Simulation summary

orthorhombic VCu2RbS4 (space group Ama2, No. 40) by r2SCAN+rVV10 → principal component of the electric field gradient at the copper nucleus -1.89 10²¹ V/m², asymmetry parameter of the electric field gradient at the copper site 0.19, zero-field ⁶³Cu NQR line frequency 5.07 MHz, quadrupolar coupling constant C_Q of copper-63 10.08 MHz
hexagonal CuBaSi (space group P63/mmc, No. 194) by r2SCAN+rVV10 → principal component of the electric field gradient at the copper nucleus 4.35 10²¹ V/m², asymmetry parameter of the electric field gradient at the copper site 0.00, zero-field ⁶³Cu NQR line frequency 11.56 MHz, quadrupolar coupling constant C_Q of copper-63 23.12 MHz
Cs2RbCuS2 (space group C2/c) by r2SCAN+rVV10 → principal component of the electric field gradient at the copper nucleus -11.34 10²¹ V/m², asymmetry parameter of the electric field gradient at the copper site 0.02, zero-field ⁶³Cu NQR line frequency 30.16 MHz, quadrupolar coupling constant C_Q of copper-63 60.31 MHz
hexagonal CuYSi (space group P63/mmc, No. 194) by r2SCAN+rVV10 → principal component of the electric field gradient at the copper nucleus 7.30 10²¹ V/m², asymmetry parameter of the electric field gradient at the copper site 0.00, zero-field ⁶³Cu NQR line frequency 19.41 MHz, quadrupolar coupling constant C_Q of copper-63 38.82 MHz